Computed values

Compound	Symmetry	Theory	Bulk modulus [GPa]
BeZn5SSe5	Pm, no. 6	MACE-MPA-0+D3(BJ) (machine-learned potential)	68
Sr2IrGe	R3m, no. 160	SevenNet-0 (machine-learned potential)	16
CaZn7O8	P3m1, no. 156	rigid-ion Morse (force field)	133
Zr4O2SbS	P-6m2, no. 187	DFT-PBEsol	158
Sc2InGaO6	P-3m1, no. 164	DFT-PBEsol	168
Cd6Se3STe2	C2	SevenNet-l3i5+D3(BJ) (machine-learned potential)	47
Sc6GaN7	Immm, no. 71	MACE-MPA-0 (machine-learned potential)	194
CaRu2GeAs	I4mm, no. 107	DFT-PBEsol	120